Q: What does DD-PBE0 on HSE06 geometries give for a phosphorus atom occupying a silicon lattice site next to a titanium atom occupying a silicon lattice site in β-trisilicon tetranitride in P6₃/m (charge 0, spin 1/2, about C1 symmetry, nucleus: Si with 4 N at 1.68 to 1.76 Å, 2.99 Å from the atom with the most spin) (remark: the isotropic part lacks core polarization)?
A: The isotropic part of the ²⁹Si hyperfine tensor is -12.1 MHz and the A_dip(²⁹Si) (A∥ = A_iso + 2A_dip) is 0.49 MHz.

Task: estimate the TASK on r2SCAN geometries result for tellurium-doped P6₃mc InN with 1.39% substitution on the nitrogen sublattice (4.5×10²⁰ dopant atoms/cm³) (periodic charge-neutral doping, pristine r2SCAN lattice constants, SOC not included) (remark: not checked against measurements).
Answer: dopant-induced VB edge shift (host-core reference) -0.004 eV, Bloch spectral weight of the VB edge 97 %, VBM weight on Te 1.3 %, CBM shift upon doping, with host-core alignment -0.015 eV, unfolded spectral weight of the conduction band minimum 98 % and fraction of the conduction band edge state on tellurium 0.5 %